Ru(dmbd)(CO) adsorbed on Ru/Si-terminated CsCl-type RuSi(110), dmbd: 2,3-dimethylbutadiene; RPBE//rev-vdW-DF2 (remark: the same calculation in rev-vdW-DF2 missed its lab check); E$_{form}$ using solid Ru and CH$_4$, H$_2$O and H$_2$ gases as references 7.92 eV
interstitial C at the metastable form of the coincidence interface of Si-terminated NiSi2(111) with O-terminated α-quartz SiO2(0001), preferred site, area per solute 0.88 nm², surface cell ratio 7:4, relative rotation 19.1°, residual SiO$_2$ strain 2.4% / 2.4%; r2SCAN (remark: an idealized interface, with no sites tried inside the SiO2; the partner has distorted; the clean interface may be only metastable); r$_{min}$(C–Si) measured from the solute 1.82 Å; r$_{min}$(C–Ni) measured from the solute 2.11 Å; atoms-in-molecules (AIM) charge of the C solute atom -2.32 e; volume of the Voronoi polyhedron around the C solute 14.0 Å³
gas-phase reaction GeMeCl3 → GeMeCl2 + Cl; r²SCAN-D4//PBE0-D3(BJ); bond dissociation enthalpy, ΔH_298 384.4 kJ mol⁻¹
amorphous 3:1:2 indium-gallium-zinc oxide, O atom (neighbours Ga at 1.90 Å (which has 5 O), Zn at 1.91 Å (5 O), In at 2.08 Å (5 O); 2.57 Å from the defect) at an O vacancy (charge +2; the missing O was bonded to 3 In and 1 Zn; nearest metals In at 2.4 Å, In at 2.5 Å, In at 2.6 Å, Zn at 2.8 Å and In at 3.5 Å); r2SCAN (remark: not checked against measurements; a learned potential made the glass; without the cell's charged background, about 0.2 eV higher per unit of positive charge; with the core hole its sign may differ); ΔE$_B$(O 1s, initial state) with respect to the pristine-film O average 0.02 eV; defect-induced initial-state shift in the O 1s binding energy of the same atom 0.42 eV